Computed values

compound, symmetry, method, remark, formation energy [eV/atom]
Pb₆Se₅Te, #164, vdW-DF-C09, doubtful: it includes the strain energy of another functional's geometry, -0.57
Hf₂GaN, #166, r2SCAN+SOC, doubtful: it includes the strain energy of another functional's geometry, -1.16